* NbSn3S8 (space group P-3m1), at 0.5 GPa: HSE06+D3(BJ) (remark: without LO-TO splitting) top zone-centre optical mode 359 cm^-1
* In4BiSb3 (space group I4mm), at 2 GPa: DFT-PBEsol minimum optical phonon frequency ω_min at the Γ point (imaginary modes negative) 34.22 cm^-1
* NiAs-type AlAs (space group P63/mmc): PBEsol+SOC (remark: doubtful: it includes the strain energy of another functional's geometry) ΔE relative to the ZB phase 169.9 meV per atom
* W3MoSO7 (space group Pm): DFT (LDA) (remark: doubtful: it includes the strain energy of another functional's geometry) formation energy referenced to the Pmm2 phases of W3MoS8 and W3MoO8 29.44 meV per atom